First-principles data

| Compound | Space group | System | Method | Result |
|---|---|---|---|---|
| SrPb₂Te₃ | P3̄m1 | neutral vacancy on the Te sublattice (V_{Te}) (next to 6 Pb), 24-atom supercell, elemental reference states | DFT-PBEsol | defect formation energy 2.35 eV |
| Fe₃PtNi₂ | P4/mmm | (110)-oriented surface, d_slab = 5.5 Å | hybrid DFT (HSE06) | electron work function 4.61 eV |